Task: estimate the RPBE + a wind-force scattering model result for the jump of one host Hf atom into a neighboring Hf vacancy in HfAl3 (I4/mmm) (D0_22 structure, jump vector (0, -1, 0) in fractional coordinates, jump length 3.92 Å) (remark: the same calculation in r2SCAN missed its lab check; may depend on the cell's size; another atom leaves its site on the way; its sign is often wrong in transition metals).
Answer: K (= Z*w·ρ, j ∥ jump direction, negative along the electron flow) -355 μΩ-cm